DFT results

Formula, Symmetry, System, Functional, Result
SrMoFeP2, I-4m2, uud state, r2SCAN meta-GGA, average DOS within approximately ±0.4 eV of the Fermi level 0.460 states/eV per atom; spin polarization near EF -4.49 %; maximum local spin moment 2.467 μ_B
r-TiAl2, -, -2.4% isotropic strain within the (100) plane, TASK, average DOS within approximately ±0.4 eV of the Fermi level 0.370 states/eV per atom